* Sc2Ru3Ga [Cmmm]: r²SCAN+SOC formation energy from the elements -0.53 eV/atom
* MgMoO4 [C2/c]: r²SCAN+rVV10 shortest Mo–X distance (X any atom) 1.738 Å